DFT results

When Al-site Mg at the [1-10] symmetric tilt Σ3 (112) grain boundary in CsCl-type NiAl (1 solute atom per 0.80 nm²) is calculated with DFT (PBEsol) (remark: not checked against measurements), the segregation energy from a substitutional site in bulk NiAl (negative if bound) (most stable site) is -0.10 eV. We ran r2SCAN meta-GGA on Al on the Ni site at the coincidence interface between NiAl(110) and Ta-terminated TaN(0001) in the WC structure (substituting on the most compressed Ni site, one antisite atom per 1.51 nm², matched at 13:20 surface cells, rotated by 16.1°, TaN strained by 1.5% and -0.6%) (remark: not checked against measurements; an idealized interface, with no sites tried inside the TaN) and found that its segregation energy from a substitutional site in bulk NiAl (negative if bound) is 0.16 eV. We ran r2SCAN meta-GGA on P_Ni at the NiAl(110)//Ru(0001) CSL interface (Ni site, d = 0.5 Å from interface, 0.93 nm²/solute atom, surface cells 8:15, twist θ = 30°, ε(Ru) = -0.2% and -2.2%) (remark: not checked against measurements; an idealized interface, with no sites tried inside the Ru; the solute relaxes over 1 Å off that site) and found that its segregation energy from a substitutional site in bulk NiAl (negative if bound) is -1.72 eV. We ran RPBE on P substituting for Al at the coincidence interface of NiAl(110) with O-terminated α-quartz SiO2(0001) (one solute atom per 1.74 nm², matched at 15:8 surface cells, rotated by 30°, SiO2 strained by 2.9% and 0.8%) (remark: not checked against measurements; an idealized interface, with no sites tried inside the SiO2; the partner has distorted) and found that its segregation energy from a substitutional site in bulk NiAl (negative if bound) (most stable site) is -1.30 eV.